{"compound": "cubic V6NiSi", "space_group": "Pm-3", "method": "SevenNet-l3i5 (machine-learned potential)", "longitudinal sound velocity vl (polycrystalline) [km/s]": 6.354, "shear sound speed (polycrystalline) [km/s]": 2.960, "ΘD (elastic) [K]": 424.3}
{"compound": "Li2HgSiSe4", "space_group": "I-42m", "method": "DFT-PBEsol", "ΘD (elastic) [K]": 197.2}
{"compound": "Y3Pd3CdIn2", "space_group": "Amm2", "method": "PET-OMat-S (machine-learned potential)", "incompressibility [GPa]": 81}
{"compound": "rhombohedral AlB3Sb4", "space_group": "R3m", "method": "DFT (LDA)", "D(E) averaged from about 0.2 eV below to about 0.2 eV above EF [states/eV per atom]": 0.100}
{"compound": "Sr2TaO4", "space_group": "I4/mmm", "system": "+3% uniaxial strain along [100], other dimensions held", "method": "MS2", "D(E) averaged from about 0.2 eV below to about 0.2 eV above EF [states/eV per atom]": 0.376}
{"compound": "orthorhombic Ce2GaAl4Si", "space_group": "Amm2", "method": "SevenNet-l3i5 (machine-learned potential)", "remark": "doubtful: it relaxed to a cell whose proportions differ from the given one's by over 8%", "mean atomic volume [Å3/atom]": 19.9}
{"compound": "chalcopyrite CdSnAs2", "space_group": "I-42d", "system": "ε_[100] = +2%, uniaxial", "method": "optPBE-vdW", "mean atomic volume [Å3/atom]": 30.1}
{"compound": "tetragonal Ti5Co3", "space_group": "P4/mmm", "method": "DFT-PBEsol", "D(E) averaged from about 0.2 eV below to about 0.2 eV above EF [states/eV per atom]": 0.878, "spin polarization near EF [%]": -0.01, "largest atomic spin magnetic moment [μB]": 0.409}
{"compound": "monoclinic C2H6Hg", "space_group": "P21/c", "system": "at 1 GPa", "method": "r2SCAN+D3(BJ)", "computed min. direct gap [eV]": 4.614}
{"compound": "L12 Pd3Sn", "system": "-3% (001) biaxial strain, out-of-plane dimension fixed", "method": "PET-OMat-S (machine-learned potential)", "E_strained − E_unstrained [meV/atom]": 32.70, "average in-plane stress (tensile positive) [GPa]": -11.51}
{"compound": "monoclinic K2Al2Se3S", "space_group": "Pm", "method": "DFT-r2SCAN", "remark": "doubtful", "directional harmonic mean hole mass ⟨1/mh*⟩⁻¹ [mₑ]": 2.138}
{"compound": "monoclinic ordered Hf2.5Ti1.5Cr3", "space_group": "Pm", "method": "DFT-PBEsol", "computed bandgap energy [eV]": 0.00}
{"compound": "Sn2PtS6", "system": "2D slab", "method": "MACE-MPA-0 (machine-learned potential)", "formation energy from the elements [eV/atom]": -0.37}
{"compound": "monoclinic LuCoGaO4", "space_group": "Cm", "method": "DFT-PBEsol", "mean atomic volume [Å3/atom]": 11.8}
{"compound": "triclinic Cu2HPTe4", "space_group": "P1", "method": "SevenNet-0 (machine-learned potential)", "incompressibility [GPa]": 30}
{"compound": "monoclinic CaMnCl4", "space_group": "P2/m", "method": "DFT-HSE06", "largest atomic spin magnetic moment [μB]": 4.582}